Computed values

AlMn5W2B2 in P4/mbm, tetragonal
functional: r2SCAN meta-GGA
W 5d partial density of states at the Fermi level per eV per W atom: 0.52
Mn 3d partial density of states at the Fermi level per eV per Mn atom: 0.70
Al 3p partial density of states at the Fermi level per eV per Al atom: 0.14
B 2p partial density of states at the Fermi level per eV per B atom: 0.11

Zn15Fe in P-6m2, hexagonal
functional: r2SCAN meta-GGA
Fe 3d partial density of states at the Fermi level per eV per Fe atom: 1.32
Zn 3d partial density of states at the Fermi level per eV per Zn atom: 0.007

Zn6Cu2Ir in P-3m1, trigonal
functional: r2SCAN meta-GGA
NN Zn–Zn separation: 2.48 Å
dNN(Cu–Zn): 2.51 Å
dNN(Ir–Zn): 2.58 Å

NaKRbAs in P-3m1, trigonal
functional: r2SCAN+rVV10
Vzz at the Rb nucleus: -1.39 ×10²¹ V/m²
asymmetry parameter η of the Rb EFG tensor: 0.00
magnitude of e²qQ/h at the Rb site: 4.48 MHz
highest ν_NQR(Rb): 2.24 MHz
Vzz at the K nucleus: -0.83 ×10²¹ V/m²
asymmetry parameter η of the K EFG tensor: 0.00

TlV2TeO8 in C2/m
functional: r2SCAN meta-GGA
calculated band gap including spin-orbit coupling: 0.00 eV

PtTiZr2N in P4/mmm, tetragonal
functional: r2SCAN meta-GGA
Vzz at the Zr nucleus: -11.0 ×10²¹ V/m²
asymmetry parameter η of the Zr EFG tensor: 0.16
magnitude of e²qQ/h at the Zr site: 46.7 MHz
highest ν_NQR(Zr): 13.9 MHz
Vzz at the Ti nucleus: -10.0 ×10²¹ V/m²
asymmetry parameter η of the Ti EFG tensor: 0.00

Hg2Sb3Br in C2/c, monoclinic
functional: r2SCAN+rVV10
energy spacing of the two uppermost valence bands: 0.10 eV

SnMnCa in P4/nmm, tetragonal, 119Sn nuclear gamma resonance (NGR) spectrum
functional: r2SCAN meta-GGA
Sn isomer shift δ (vs. CaSnO3 or SnO2): 1.74 mm/s
ΔEQ(Sn): -0.15 mm/s
Vzz at the Sn nucleus: 1.83 ×10²¹ V/m²
asymmetry parameter η of the Sn EFG tensor: 0.00

CrSr2F8 in C2/m, monoclinic
functional: r2SCAN+U
site-resolved magnetic moment (Cr): 1.62 μ_B

K3PuO4(OH)2·2H2O in P21/c
functional: r2SCAN meta-GGA
C46: 1.8 GPa

ScTe in P-6m2, hexagonal
functional: r2SCAN+rVV10
R(450 nm): 36 %
R(550 nm): 36 %
R(633 nm): 33 %
R(650 nm): 32 %

SrAgGaSn2 in I-4m2
functional: r2SCAN meta-GGA
bare plasma frequency ωpl: 3.31 eV
Fermi-surface rms average of vF: 6.70 ×10⁵ m/s
electrical resistivity times electron MFP: 32.5 ×10⁻¹⁶ Ω m²
ħω_p,min: 2.91 eV
maximum Drude plasma frequency: 3.48 eV
resistivity × MFP along the best axis: 29.8 ×10⁻¹⁶ Ω m²

Au2ScCa in P4/mmm, tetragonal
functional: r2SCAN meta-GGA
cell volume per atom: 21.0 Å³ per atom

C16H16Ag2F6N2O6S4 in P-1, triclinic
functional: r2SCAN+rVV10
mdh*: 6.2 mₑ
effective density of states for holes at T = 300 K: 3.9e+20 cm^-3
energy spacing of the two uppermost valence bands: 0.57 eV

HgZnTe2 in Pmn21
functional: r2SCAN+rVV10
hole effective mass along a: 0.17 mₑ
c-axis hole effective mass: 0.64 mₑ
b-axis hole effective mass: 5.1 mₑ

Cs2PoBr4Cl2 in I4/mmm, tetragonal
functional: r2SCAN+rVV10
VBM-referenced center of mass of the occupied Cl 3p partial DOS: -1.72 eV